Simulation summary

crystal, case, theory, result
"(Mg, Si) co-doped layered hexagonal GaN with 16.7% Mg and 16.7% Si on the cation sites, layers held flat", "epitaxial constraint: wurtzite-phase (0001), biaxial strain 0%, single quasirandom configuration, Ga32Mg8Si8N48", r2SCAN+rVV10, "effective coordination number (ECN) of Ga 3.2; d_mean(Ga), bond length 1.856 Å; effective coordination number (ECN) of Mg 3.7; d_mean(Mg), bond length 1.980 Å; effective coordination number (ECN) of Si 3.4; d_mean(Si), bond length 1.724 Å"
layered hexagonal (held flat) GaN with Zn on 16.7% of the cation sites and Si on 16.7% of the cation sites, "clamped to the wurtzite phase's (0001) plane at +2% biaxial strain, one quasi-random Ga32Zn8Si8N48 cell", r2SCAN+rVV10, "effective coordination number (ECN) of Ga 3.3; d_mean(Ga), bond length 1.891 Å; effective coordination number (ECN) of Zn 3.3; d_mean(Zn), bond length 1.960 Å; effective coordination number (ECN) of Si 3.5; d_mean(Si), bond length 1.757 Å"